DFT results

| Formula | System | Method | Remark | Result |
|---|---|---|---|---|
| Al-site Si near the a-Al2O3/a-InGaZnO4 interface | 4-coordinated site (all O) in amorphous Al2O3, 0.9 Å away from interface 1 | DFT-r2SCAN | one site in one model; shallow levels aren't counted | only stable charge state within the gap of amorphous InGaZnO4 1 e |
| gas-phase reaction HfCp2Cl2 + SiH(OSiH3)3 → HfHCpCl2 + Si(OSiH3)3(cyclo[CHCHCHCHCH]) | second reactant: a molecular model of a hydride; surface modeled: silica | transition-state theory with Eckart tunneling on PBE0-D3(BJ)//ωB97X-D3(BJ) | not checked against measurements | common logarithm of the high-pressure limiting rate coefficient in cm³ molecule⁻¹ s⁻¹ at 100 °C -38.4; common logarithm of the high-pressure limiting rate coefficient in cm³ molecule⁻¹ s⁻¹ at 200 °C -33.9; common logarithm of the high-pressure limiting rate coefficient in cm³ molecule⁻¹ s⁻¹ at 300 °C -30.8; common logarithm of the high-pressure limiting rate coefficient in cm³ molecule⁻¹ s⁻¹ at 400 °C -28.7 |
| zinc diffusion along the coincidence-site-lattice interface between iridium (111) and titanium-terminated TiN(111) | commensurate 16:13 interface supercell, rotated 13.9°, TiN strained 0.8%/0.8% | DFT-PBEsol | the same calculation in r2SCAN missed its lab check; an idealized interface; metastable, as the host can rebuild around the defect | energy change on segregation from the lowest-energy site in bulk Ir (negative if energetically favourable) -0.18 eV |
| non-crystalline In–Ga–Zn oxide with [In]:[Ga]:[Zn] = 2:1:3 | Zn atom (bonded to 4 O at 1.93 to 2.04 Å), melt-quench model no. 6, without defects | r2SCAN with semicore states | such values missed their lab check; a learned potential made the glass; the sign means little, as η is near 1 | ⁶⁷Zn quadrupole coupling constant (C_Q) 26.7 MHz |